binary-encounter-Bethe (BEB) theory on Hartree-Fock orbitals with an ωB97M-V threshold predicts that gaseous In(vinyl) (name: vinylindium) (remark: not checked against measurements) has a total cross section for ionization by electron impact at 50 eV of 9.40 Å², a total cross section for ionization by electron impact at 70 eV of 9.68 Å², a total cross section for ionization by electron impact at 100 eV of 9.26 Å², a total cross section for ionization by electron impact at 200 eV of 7.34 Å², a total cross section for ionization by electron impact at 500 eV of 4.39 Å² and a total cross section for ionization by electron impact at 1000 eV of 2.70 Å². binary-encounter-Bethe (BEB) theory on Hartree-Fock orbitals with an ωB97M-V threshold predicts that gaseous RhCp(CO)(py) (name: carbonyl(cyclopentadienyl)(pyridine)rhodium) (remark: not checked against measurements; Hartree-Fock's electronic state may differ from DFT's) has a total cross section for ionization by electron impact at 50 eV of 29.3 Å², a total cross section for ionization by electron impact at 70 eV of 31.3 Å², a total cross section for ionization by electron impact at 100 eV of 30.8 Å², a total cross section for ionization by electron impact at 200 eV of 25.0 Å², a total cross section for ionization by electron impact at 500 eV of 14.9 Å² and a total cross section for ionization by electron impact at 1000 eV of 9.11 Å². binary-encounter-Bethe (BEB) theory on Hartree-Fock orbitals with an ωB97M-V threshold predicts that gaseous HfMe3 (name: trimethylhafnium) (remark: not checked against measurements; Hartree-Fock's electronic state may differ from DFT's) has a total cross section for ionization by electron impact at 50 eV of 14.0 Å², a total cross section for ionization by electron impact at 70 eV of 14.4 Å², a total cross section for ionization by electron impact at 100 eV of 13.8 Å², a total cross section for ionization by electron impact at 200 eV of 10.6 Å², a total cross section for ionization by electron impact at 500 eV of 6.12 Å² and a total cross section for ionization by electron impact at 1000 eV of 3.68 Å². binary-encounter-Bethe (BEB) theory on Hartree-Fock orbitals with an ωB97M-V threshold predicts that gaseous Mo(C2H4)(CO)3 (name: tricarbonyl(ethylene)molybdenum) (remark: not checked against measurements; Hartree-Fock's electronic state may differ from DFT's) has a total cross section for ionization by electron impact at 50 eV of 17.0 Å², a total cross section for ionization by electron impact at 70 eV of 18.4 Å², a total cross section for ionization by electron impact at 100 eV of 18.3 Å², a total cross section for ionization by electron impact at 200 eV of 15.1 Å², a total cross section for ionization by electron impact at 500 eV of 9.17 Å² and a total cross section for ionization by electron impact at 1000 eV of 5.63 Å².